First-principles data

At the LDA on r²SCAN+rVV10 geometries level, a free-standing (11-20) film of 10 cation layers cut from wurtzite (P63mc) AlN (with 1 NH3 taken up on each face per 27 Å² cell) (remark: not checked against measurements) shows a surface energy (mean of both faces, relative to the crystal and free NH3 at 0 K) of 1.21 J/m², an energy relative to the bulk wurtzite (P63mc) phase and free NH3 at 0 K of 201.6 meV per cation and an energy change from the bare film (per NH3 taken up, negative if favorable) of -2.285 eV. At the r²SCAN ΔSCF on r²SCAN+rVV10 geometries level, a C atom (in C5H2F6O2; bonded to 3 F and C; one of 2 alike) of reacted hexafluoroacetylacetone (enol) (turned into C6H5F6O2 (with CH3 from the slab, on Si)) on non-crystalline SiO$_{2}$ carrying 4.1 Si-CH$_{3}$ terminations per nm² of surface (surface coverage 0.69 nm⁻²) (remark: not checked against measurements; one small patch, and a learned potential made the glass; other products may be lower) shows a core-level C 1s binding-energy shift (relative to C bonded to 3 F and C in gaseous Hhfac, 1.34, 1.34, 1.34 and 1.52 Å from its heavy neighbours) of -1.71 eV, an initial-state part of the C 1s shift (relative to C bonded to 3 F and C in gaseous Hhfac, 1.34, 1.34, 1.34 and 1.52 Å from its heavy neighbours) of -0.92 eV and a final-state (screening) part of the C 1s shift (relative to C bonded to 3 F and C in gaseous Hhfac, 1.34, 1.34, 1.34 and 1.52 Å from its heavy neighbours) of -0.79 eV.